First-principles data

PBEsol on r²SCAN geometries gives the Al_N defect in dimolybdenum nitride (space group I41/amd) (chemical potentials bounded by the elemental phases or spontaneous vacancy formation, competing compounds not considered) (remark: not checked against measurements; the host's order may not be its lowest; the perfect host can distort, which makes this less sure) a solution energy of Al under Mo-rich conditions, relative to bulk Al of 5.36 eV and a solution energy of Al under N-rich conditions, relative to bulk Al of 5.95 eV.

rev-vdW-DF2 gives COH(ads) on TiN(100) with N/Ti termination a d(C_ads–N_surf), shortest of 1.37 Å, a d(C_ads–Ti_surf), shortest of 2.23 Å, a C–O bond length in the adsorbate of 1.43 Å and an O–H bond length in the adsorbate of 0.97 Å.

RPBE//r²SCAN+rVV10 predicts that the reaction BuSH → SBu* + H* (by S-H scission; BuSH = butanethiol) on bare NiSi(010) slab cut from the Pnma cell with b as its shortest edge (simulation cell cross-section 1.13 nm²) (remark: r2SCAN+rVV10 missed its lab check on barriers; the slab has a lower form) has an activation energy from the adsorbed state of 0.05 eV and an E_TS relative to the separated reactants of -0.07 eV.

scalar-relativistic CCSD(T) gives an isolated neutral Al–Ca atom pair (pair energy minus the sum of the isolated-atom energies, lowest state found) (remark: not checked against measurements) an interatomic potential at 1.8 Å of 5.717 eV, an interatomic potential at 2 Å of 3.171 eV, an interatomic potential at 2.2 Å of 1.637 eV, an interatomic potential at 2.4 Å of 0.762 eV and an interatomic potential at 2.6 Å of 0.214 eV.

RPBE predicts that the Ti_i defect in Al2Ti (space group Cmmm) (cell chosen so that a < b) (remark: the same calculation in r2SCAN missed its lab check on diffusion in compounds; a lower path may exist) has a migration energy along a of 1.19 eV, a sum of defect formation energy and migration barrier along a, stoichiometric crystal at 300 °C of 5.02 eV, an E_m along b of 2.16 eV, a b-axis diffusion activation energy, E_f + E_m, stoichiometric crystal at 300 °C of 6.00 eV and a migration barrier along the b axis relative to the lowest metastable state on the path of 1.01 eV.

scalar-relativistic r²SCAN gives an isolated neutral Ti–Re atom pair (lowest state identified, spin-unrestricted SCF) a net number of unpaired electrons at 0.7 Å of 1, a net number of unpaired electrons at 0.8 Å of 1, a net number of unpaired electrons at 0.9 Å of 1, a net number of unpaired electrons at 1 Å of 1, a net number of unpaired electrons at 1.1 Å of 1 and a net number of unpaired electrons at 1.2 Å of 1.

B2GP-PLYP-D3(BJ)//ωB97X-D3(BJ) gives gaseous Hf(OiPr)2 (name: diisopropoxohafnium) (remark: not checked against measurements) a vertical ionisation energy (VIE) of 6.34 eV, an adiabatic ionization energy of 5.93 eV, an adiabatic electron affinity of 0.11 eV and a vertical detachment energy of the anion of 0.34 eV.

ωB97M-V//PBE0-D3(BJ) predicts that the gas-phase reaction BH2(NEtMe) → BH + HNEtMe (remark: not checked against measurements; the saddle lies below the separated products; the program warned about an electronic state) has a single-step barrier height in enthalpy at 298 K of 436.6 kJ/mol, a Gibbs free energy of activation at 298 K and 1 bar (one step) of 437 kJ/mol, a Gibbs free energy of activation at 500 K and 1 bar (one step) of 437 kJ/mol and a Gibbs free energy of activation at 700 K and 1 bar (one step) of 437 kJ/mol.

GGA-PBEsol gives monoclinic (P21/c) Hf0.5Zr0.5O2 with Nb on 12.5% of the cation sites and compensating vacancies on 3.12% of the cation sites (stress-free, one quasi-random Zr14Hf13Nb4O64 cell) (remark: not checked against measurements) a relative energy (polar Pca2_1 phase = 0) of -64.5 meV per formula unit.

GGA-PBEsol predicts that a 3-atom Pt cluster on Pt(111) (unreacted with the surface) (remark: the same calculation in r2SCAN+rVV10 missed its lab check) has an energy of the heaped or upright form less the flat-lying form of 1.18 eV.

ωB97M-V/SMD//B3LYP-D4 with 12 explicit outer waters and a learned potential's vibrations gives the aqueous conversion of [Ti(H2O)6]³⁺ (octahedral, doublet) to [Ti(H2O)7]³⁺ (capped trigonal prismatic, doublet) (balanced by liquid water) (remark: not checked against measurements; unsure by about 10 kJ/mol) a standard Gibbs free energy change at 25 °C of 13.0 kJ/mol.

rev-vdW-DF2 gives one Re atom on free-standing monolayer 1H-TaS2 with one S vacancy in the upper face (where it lands from below) a Bader effective charge of Re, positive for electron loss of 0.17 e, a Hirshfeld moment on Re of 0.00 μB, a net magnetic moment (spin) of 0 μB, a closest Re–S distance of 2.40 Å and a closest Re–Ta distance of 2.51 Å.

scalar-relativistic ωB97M-V predicts that an isolated neutral Na–Cu atom pair (pair energy minus the sum of the isolated-atom energies, lowest state found) (remark: not checked against measurements) has an interatomic potential at 1.6 Å of 2.555 eV, an interatomic potential at 1.8 Å of 0.330 eV, an interatomic potential at 2 Å of -0.792 eV and an interatomic potential at 2.2 Å of -1.341 eV.

optB88-vdW//rev-vdW-DF2 predicts that the NH2* + O* -> NH* + OH* step on the Si-terminated TaSi2(10-12) slab (remark: the same calculation in rev-vdW-DF2 missed its lab check; the surface itself rearranges; the barrier may be too low, as DFT didn't follow the whole path) has an activation energy relative to the separately adsorbed reactants of 1.17 eV.

r²SCAN ΔSCF on r²SCAN+rVV10 geometries predicts that a C atom (bonded to H and 2 C; one of 4 alike) of intact adsorbed InCp on amorphous InGaZnO4 with 6.9 OH per nm² (coverage 0.86 per nm²) (remark: not checked against measurements; one small patch, and a learned potential made the glass; the surface is metastable, as it has a lower form; partly dissociated, with a bond stretched by over 18%) has a core-level C 1s binding-energy shift (relative to C bonded to H, 2 C and In in gaseous InCp) of -1.34 eV, an initial-state part of the C 1s shift (relative to C bonded to H, 2 C and In in gaseous InCp) of 0.03 eV and a final-state (screening) part of the C 1s shift (relative to C bonded to H, 2 C and In in gaseous InCp) of -1.37 eV.

PBE0-D3(BJ)//ωB97X-D3(BJ) predicts that the gas-phase DEA channel AlBr3(C2H4) + e⁻ → AlBr3⁻ + C2H4 (remark: not checked against measurements) has an E_th (thermochemical, 0 K) of -1.05 eV.

HSE06 (relaxed in HSE06) predicts that molecular O2 trapped interstitially in an amorphous In/Ga/Zn oxide, In:Ga:Zn = 2:3:1 (site: beside a void, form at q = 0: triplet O2, metal bonds: none on either O, E_C − E_F = 0 eV, reference: O2(g)) (remark: a learned potential made the glass; not checked against measurements, and a related check on crystals missed; without dispersion; one site in one model) has an E^f (q = 0) of 1.29 eV, an E^f (q = -1) of 0.66 eV and an E^f (q = -2) of -0.04 eV.

r²SCAN on HSE06 geometries predicts that interstitial H in h-BN (space group P63/mmc) (at the measured lattice, charge 0, spin 1/2, about C3v symmetry, nucleus: N with 3 B at 1.45 Å, 2.0 Å from the atom with the most spin) (remark: this charge is never the stable one) has a quadrupolar coupling constant C_Q for nitrogen-14 of 0.30 MHz and a ∫(ρ↑ − ρ↓) dV over the atom's Voronoi cell of 0.087 electrons.

DD-PBE0 predicts that O at an interstitial site in a-Ga2O3 (site that forms a peroxide in charge state 0, with O–Ga bond lengths of 1.97 and 2.01 Å for one O and 1.88 and 2.12 Å for the other, E_F at the CBM, referenced to ½O2) (remark: a learned potential made the glass; not checked against measurements, and a related check on crystals missed; a single hole may be bound too weakly; one site in one model) has an E^f (q = -1) of -0.79 eV.

r²SCAN gives Cl substituting for Si at the coincidence interface of tetragonal MoSi2(110) with Si-terminated 3C-SiC(111) (on the most loosely packed Si site, 0.71 nm²/solute, 4:9 matched surface cells, rotated 0.1°, SiC strained by -2%/-2.3%) (remark: not checked against measurements; an idealized interface, with no sites tried inside the SiC) an energy change on moving the solute from a substitutional site in bulk MoSi2 to the segregation site of -1.97 eV.

PBE0-D3(BJ) gives the gas-phase reaction B(NH2)2(NMe2) → B(NH2)2 + NMe2 a d(B-N) to the leaving ligand in the reactant of 1.428 Å, a total Wiberg-Mayer bond order to the leaving ligand of 1.12, a relaxed force constant of the dissociating bond of 551 N/m, a Bader charge of the leaving ligand in the reactant of -0.75 e and a bond snapping energy (electronic, unrelaxed fragments) of 478 kJ/mol.

rev-vdW-DF2 with HSE06 band edges gives Br on Se's site in 2H-MoSe2 (space group P63/mmc) (with the pure elements as reservoirs) (remark: not checked against measurements) a formation energy (E_F = E_g/2) of 1.00 eV and a defect charge state q (E_F at midgap) of 1 e.

ωB97M-V//PBE0-D3(BJ) gives the gas-phase reaction MoF4 + H2 → MoHF3 + HF (remark: not checked against measurements; oxidative addition wasn't searched) a H_TS − ΣH(separated reactants) at 298 K, one step of 124.8 kJ/mol, a Gibbs free energy of activation at 298 K and 1 bar (one step, relative to separated reactants) of 157 kJ/mol, a Gibbs free energy of activation at 500 K and 1 bar (one step, relative to separated reactants) of 179 kJ/mol and a Gibbs free energy of activation at 700 K and 1 bar (one step, relative to separated reactants) of 202 kJ/mol.

r²SCAN gives the Ru adatom on Ru/Si-terminated CsCl-type RuSi(211) (ideal cut) (remark: this method missed its lab check on pure metals' adatoms; its lowest form is Ru on Si's site plus Si adatom; a lower path may exist; may include the magnetism of the slab's underside; uses lower magnetic states in which it wasn't relaxed; this ideal face wouldn't be stable in equilibrium) a barrier height for migration crosswise to [01-1] of 1.77 eV, a total activation energy of diffusion (E_form + E_mig), direction perpendicular to [01-1], stoichiometric crystal at 300 °C of 3.84 eV and a migration barrier across [01-1] relative to the lowest metastable state on the path of 1.58 eV.

r²SCAN gives an N vacancy near the interface of a Si3N4 layer on the polar faces of GaN (amorphous Si3N4 on GaN(0001) (Ga face), interface no. 1, 5.1 Å from the interface into the Si3N4, site with 3 Si nearest neighbours) (remark: one site in one model; includes a wider rearrangement of the stack; the same calculation in HSE06 missed its lab check) a thermodynamic charge transition level ε(+1/0) referenced to the GaN valence band maximum of 1.95 eV.

r²SCAN+rVV10 predicts that wurtzite-type Al0.67Sc0.33N with lanthanum substituted on 2.08% of the cation sites (fully relaxed, one Al31Sc16LaN48 SQS, lowest unconstrained polarization switching pathway found for 48 f.u.) has a V‡ per cation site of 23.81 Å3, a c/a ratio in the transition-state geometry of 1.547 and a calculated band gap (at the transition state) of 3.27 eV.

HSE gives a N_O-Cu_i pair in monoclinic hafnia (space group P21/c) (energetically preferred configuration in each charge state) (remark: the supercell may bias an open shell's anisotropy; not checked against measurements) a strain derivative of the defect formation energy, dE_f/dε, for biaxial tension in the (001) plane, q = +1, E_F at the VBM of -162 meV/% and a strain sensitivity of the charged-state formation energy at the VBM, q = +1, uniaxial tensile stress along [100], signed per unit tensile strain of -72 meV/%.

RPBE-D3//r²SCAN+rVV10 gives TiCl4 adsorbed on bare Si0.5Ge0.5(100), with buckled dimers (p(2×2)) (coverage 0.82 per nm², reacted: split into TiCl3 (on Ge and Si) and Cl (on Si), 1 Ti-Cl bond opened) (remark: the same calculation in r2SCAN+rVV10 missed its lab check; one random arrangement of the alloy; other products may be lower) a reactive chemisorption energy, gas-phase reference (negative = exothermic) of -1.65 eV.

r²SCAN predicts that GaN (P63mc) with Te on 1.39% of the N sites (6.1×10²⁰ cm⁻³) (periodic array of neutral dopants, at the undoped r2SCAN lattice, no spin-orbit coupling) (remark: the same calculation in HSE06 missed its lab check) has an E_F − E_V of 3.227 eV, a blue shift of the absorption edge of 1.022 eV, a m*_opt (electrons) of 0.375 m0 and a plasma energy E_p without background dielectric screening of 1.50 eV.

r²SCAN+rVV10 gives a gain peak (mostly the Si-H stretch of SiH bonded to Ge and two Si) in the infrared difference spectrum (after less before, reacting groups only, field normal to the surface, 20 cm-1 line width) of the step SiH4(g) → SiH3* + H* (at two bonded surface atoms (bare Ge and bare Ge)) on otherwise hydrogen-covered silicon (110) face (supercell cross-section 1.3 nm²) (remark: not checked against measurements; this method's intensities are noisy on Si and Ge, and weak ones by twofold or more; the product may have lower forms) an IR intensity gain per cell, expressed as a single line of equal peak height of 7.2 km/mol.

r²SCAN+rVV10 predicts that one Cu atom on suspended single-layer 1H-MoS2 with a vacancy cluster of one Mo plus its six nearest-neighbour S atoms (where the adatom comes to rest) has a Bader effective charge of Cu, positive for electron loss of -0.13 e, a Hirshfeld moment on Cu of 0.25 μB, a net magnetic moment (spin) of 5 μB and a closest Cu–Mo distance of 2.99 Å.

r²SCAN-D4//PBE0-D3(BJ) predicts that the gas-phase reaction SeH(NMe2) → Se + HNMe2 (remark: not checked against measurements) has a molar enthalpy of reaction, Δ_rH_m, at 298 K of 133.8 kJ/mol.